Calculated properties

r2SCAN molecular dynamics run on reconstructed clean m-HfO2(001) surface, subsequently with S substituted for O at 8.5 nm⁻², recoil ejection of Hf from the surface, 0 K, 1.06 nm² cell, Hf kicked outward along the normal, 2 Hf-O and 4 Hf-S bonds to the surface, 1.38 Å below the topmost atom (remark: not checked against measurements) finished: est. post-escape outward K.E. of HfS2 (recoil energy 16.62 eV) = 2.34 eV, est. post-escape outward K.E. of HfS2 (recoil energy 25.53 eV) = 9.33 eV